{"compound": "monoclinic FeAg2F6", "space_group": "C2/m, no. 12", "method": "r2SCAN+U", "nearest-neighbour Fe–F distance [Å]": 1.90, "nearest-neighbour Ag–F distance [Å]": 2.18}
{"compound": "orthorhombic LaPSe", "space_group": "Pnma, no. 62", "method": "r2SCAN+rVV10", "minimum P–P interatomic distance [Å]": 2.24, "nearest-neighbour La–Se distance [Å]": 2.97}
{"compound": "trigonal Sc3Y2S4", "space_group": "P-3m1, no. 164", "method": "r2SCAN", "nearest-neighbour Sc–S distance [Å]": 2.60, "nearest-neighbour Y–S distance [Å]": 2.72}
{"compound": "MnIrGa", "space_group": "Pnma", "method": "r2SCAN", "nearest-neighbour Ir–Ga distance [Å]": 2.52, "nearest-neighbour Mn–Ga distance [Å]": 2.67}
{"compound": "Sr6RhCu", "space_group": "P-31c", "method": "r2SCAN", "nearest-neighbour Sr–Rh distance [Å]": 2.95, "nearest-neighbour Sr–Cu distance [Å]": 3.11}
{"compound": "hexagonal Sr3Ba2Si7", "space_group": "P-62m, no. 189", "method": "r2SCAN", "minimum Si–Si interatomic distance [Å]": 2.43, "nearest-neighbour Sr–Si distance [Å]": 3.20, "nearest-neighbour Ba–Si distance [Å]": 3.55}
{"compound": "orthorhombic Ta5Ge", "space_group": "Cmmm, no. 65", "method": "r2SCAN", "minimum Ta–Ta interatomic distance [Å]": 2.79, "nearest-neighbour Ta–Ge distance [Å]": 2.82}
{"compound": "Rb6ZnTe4", "space_group": "P63mc", "method": "r2SCAN+rVV10", "nearest-neighbour Zn–Te distance [Å]": 2.73, "nearest-neighbour Rb–Te distance [Å]": 3.58}